{"formula": "tetragonal NbNiAl2", "sg": "P4/mmm", "case": "(110) surface, film 8.0 angstroms in thickness", "xc": "r²SCAN+rVV10", "DOS within ~0.2 eV of EF [states/eV per atom]": 0.502}
{"formula": "cubic Ba3InO", "sg": "Pm-3m", "case": "N_{O} defect, dopant: N, 25%", "xc": "DFT (PBEsol)", "DOS within ~0.4 eV of EF [states/eV per atom]": 0.781}
{"formula": "rhombohedral Co2Ni3", "sg": "R-3m", "case": "(0001) surface, film 10.0 angstroms in thickness", "xc": "PET-OMat-S (machine-learned potential)", "γ_surf [J/m^2]": 1.9}
{"formula": "Na2CdSTe", "sg": "P3m1", "xc": "DFT (PBEsol)", "second-order elastic constant C13 [GPa]": 16.24, "second-order elastic constant C33 [GPa]": 33.68, "second-order elastic constant C44 [GPa]": 14.37, "Voigt-Reuss-Hill Poisson ratio ν_VRH": 0.287, "longitudinal sound speed in the polycrystalline material [km s⁻¹]": 3.374, "S-wave velocity of the polycrystalline material [km s⁻¹]": 1.845}
{"formula": "cubic TiWMoAl", "sg": "F-43m", "case": "(110) surface, film 6.6 angstroms in thickness", "xc": "r2SCAN meta-GGA", "calculated band gap Eg [eV]": 0.0}
{"formula": "monoclinic ordered MgZr0.5Ti0.5N2", "sg": "P2/m", "case": "neutral V_{Zr} defect, cell size N_atoms = 48", "xc": "r2SCAN meta-GGA", "remark": "doubtful: the moment doesn't fit the electron count, so bands are partly filled on this k-mesh", "net magnetic moment of the simulation cell (spin only) [μ_B]": 2.711, "maximum site-projected spin moment [μ_B]": 0.561}
{"formula": "Sc2TeSe", "sg": "R-3m", "case": "neutral Te interstitial, 28-atom cell", "xc": "r²SCAN+rVV10", "DOS within ~0.4 eV of EF [states/eV per atom]": 0.576}
{"formula": "monoclinic NaOsOCl4", "sg": "C2/m", "xc": "rev-vdW-DF2", "remark": "doubtful", "total magnetic moment per atom [μ_B/atom]": 0.1}
{"formula": "hexagonal Li2ZnSi", "sg": "P6_3/mmc", "case": "(0001) surface, film 12.2 angstroms in thickness", "xc": "rVV10", "γ_surf [J/m^2]": 0.5}
{"formula": "rhombohedral VCo2Si3", "sg": "R3m", "case": "(11-20) surface, film 7.5 angstroms in thickness", "xc": "r2SCAN meta-GGA", "DOS within ~0.2 eV of EF [states/eV per atom]": 0.595}
{"formula": "chalcopyrite ZnSnAs2", "case": "Hf_{Sn} defect, substituted fraction x = 1/8", "xc": "r²SCAN+D3(BJ)", "remark": "doubtful: it includes the strain energy of another functional's geometry", "ΔE_sub [eV]": -0.5}
{"formula": "zircon-type GdCrO4", "xc": "r2SCAN meta-GGA", "calculated band gap Eg [eV]": 0.0}
{"formula": "YMn2Si2", "sg": "I4/mmm", "observed": "ordered moment = 2.4 μB (for Mn)", "xc": "HSE12", "DOS within ~0.2 eV of EF [states/eV per atom]": 0.272, "spin polarization near the Fermi level [%]": -10.49, "maximum site-projected spin moment [μ_B]": 3.594}
{"formula": "TiNbWN3", "sg": "P3m1", "xc": "r2SCAN meta-GGA", "DOS within ~0.4 eV of EF [states/eV per atom]": 0.275}
{"formula": "monoclinic ordered PbS0.4Se0.6", "sg": "C2/m", "case": "neutral Cu_{i} defect, cell size N_atoms = 30", "xc": "r2SCAN meta-GGA", "calculated maximum bandgap in the neighbourhood of the Fermi energy [eV]": 0.668, "calculated occupied-unoccupied gap [eV]": 0.000}
{"formula": "orthorhombic BaPdSe2", "sg": "Cmcm", "xc": "PET-OMat-S+D3(BJ) (machine-learned potential)", "K0 [GPa]": 40}